Calculations on GaNaGeTe3 [No. 63] with r2SCAN+rVV10 yield a Ga 4s electron count per atom (filled states) of 1.2, a centroid of the occupied Ga 4s PDOS (E_F = 0) of -7.45 eV, a Ga 4p electron count per atom (filled states) of 1.9, a Ge 4s electron count per atom (filled states) of 1.9, a centroid of the occupied Ge 4s PDOS (E_F = 0) of -7.11 eV and a Ge 4p electron count per atom (filled states) of 2.0.
Calculations on ZrRhIn2 [I4/mmm] with DFT-r2SCAN yield a Zr 4d electron count per atom (filled states) of 3.0, a centroid of the occupied Zr 4d PDOS (E_F = 0) of -2.53 eV, a Rh 4d electron count per atom (filled states) of 8.3, a centroid of the occupied Rh 4d PDOS (E_F = 0) of -2.84 eV, an In 5s electron count per atom (filled states) of 1.1 and a centroid of the occupied In 5s PDOS (E_F = 0) of -6.14 eV.
With r2SCAN+rVV10, we obtain for C20H22N8Pd [No. 2] a H 1s electron count per atom (filled states) of 0.7 and a H 1s-band center vs. VBM (occupied states) of -5.61 eV.
With DFT-r2SCAN, we obtain for Ga2Pt4Nb3 [No. 12] a Ga 4p electron count per atom (filled states) of 2.4 and a centroid of the occupied Ga 4p PDOS (E_F = 0) of -4.15 eV.
With DFT-r2SCAN, we obtain for Au2SrP [No. 119] an Au 5d electron count per atom (filled states) of 9.6, a centroid of the occupied Au 5d PDOS (E_F = 0) of -4.92 eV, a P 3p electron count per atom (filled states) of 4.2 and a centroid of the occupied P 3p PDOS (E_F = 0) of -4.22 eV.
Calculations on Sr2DyCu2GaO7 [Ima2] with r2SCAN+U yield a Ga 4p electron count per atom (filled states) of 0.8, a Ga 4p-band center vs. VBM (occupied states) of -3.27 eV, an O 2p electron count per atom (filled states) of 5.1 and an O 2p-band center vs. VBM (occupied states) of -2.51 eV.
With DFT-r2SCAN, we obtain for SnFeV6 [No. 200] a Sn 5p electron count per atom (filled states) of 3.2 and a centroid of the occupied Sn 5p PDOS (E_F = 0) of -3.70 eV.
Calculations on Ag2As2O7 [No. 12] with DFT-r2SCAN yield an Ag 4d electron count per atom (filled states) of 9.4, an Ag 4d-band center vs. VBM (occupied states) of -2.65 eV, an As 4s electron count per atom (filled states) of 0.5, an As 4s-band center vs. VBM (occupied states) of -9.43 eV, an As 4p electron count per atom (filled states) of 1.2 and an As 4p-band center vs. VBM (occupied states) of -5.50 eV.